Within r²SCAN+rVV10, the zinc oxalate (001) surface in P2$_{1}$/c is found to have a semilocal ionization energy of 7.83 eV and a CBM depth below vacuum (semi-local functional) of 4.16 eV. Within the study of a defect (r²SCAN, against HSE06's band edges), interstitial Ag in Be2SnSiP4 in I-4 is found to have a ΔH$_{f}$ of the defect at E$_{F}$ = E$_{VBM}$ + E$_{g}$/2 in its most favorable growth limit of 2.75 eV and an interstitial formation energy at mid-gap (elemental reference) of 2.75 eV. Within DFT-HSE06, cubic double perovskite Ba$_{2}$CaMoO$_{6}$ is found to have a computed VBM–CBM gap of 3.46 eV. the lanthanum indium oxide La$_{3}$In$_{5}$O$_{12}$ in Ia-3d was studied in DD-r²SCANH with spin-orbit coupling, where its DD-r2SCANH minimum direct gap minus fundamental gap equals 0.00 eV. TlSrPS$_{4}$ in Pnma was studied in DFT-r2SCAN, where its net spin moment equals 0.00 Bohr magnetons per atom. The (001) surface of SrNi2Cd in Pmma (no spin) was studied in DFT-PBEsol, where its vacuum work function equals 3.23 eV. Within r²SCAN+rVV10, MgHf(BO$_{3}$)$_{2}$ in R-3 is found to have a heat of formation of -3.11 eV/atom. Within DFT-r2SCAN, a $\mathrm{F_{i}}$ center in niobium aluminum carbide Nb$_{3}$AlC$_{2}$ in P6$_{3}$/mmc is found to have a binding energy for single-F insertion of 2.42 eV, a volume change on inserting one F atom of 5.2 Å3 and a difference in total cell magnetic moment (with minus without one interstitial F atom) of 0.00 μB. the manganese aluminum chromium sulfide Mn$_{2}$AlCr$_{3}$S$_{8}$ in R-3m was studied in DFT-r2SCAN, where its atomic volume equals 18.5 Å³ per atom. Within DFT-r2SCAN, the (102) facet of lanthanum iridium palladium germanide La$_{2}$IrPd$_{3}$Ge$_{4}$ in P4mm is found to have a surface energy per unit area of 1.16 J/m^2. The (110) facet of lanthanum niobium oxide La$_{2}$NbO$_{5}$ in C2/m was studied in DFT-r2SCAN, where its ionization energy equals 1.58 eV. Within DFT-r2SCAN, the intermetallic MnPtAl (10-12) surface in P6$_{3}$/mmc is found to have a vacuum work function of 4.50 eV. Within DFT-r2SCAN, the intermetallic Na$_{15}$Sn$_{4}$ (110) surface in I-43d (remark: on the second side of (110), O next to Na, H to Sn) is found to have an E$_{ads}$(dissociated H$_{2}$O, adjacent fragments, r2SCAN) of -1.63 eV. the intermetallic GdMg$_{2}$Ir (010) surface in Cmcm was studied in DFT-r2SCAN, where its surface energy per unit area equals 0.86 J/m^2. potassium aluminum molybdate in P-3m1 was studied in r²SCAN+rVV10 (remark: or more), where its largest principal effective mass of holes equals 50 mₑ. Within DFT-r2SCAN, the cubic Pb$_{2}$MgTeO$_{6}$ (110) surface (remark: about 1.2 eV less on a face of like energy; the crystal distorts in a learned potential) is found to have a CBM depth below vacuum (semi-local functional) of 3.00 eV and a semilocal ionization energy of 6.51 eV.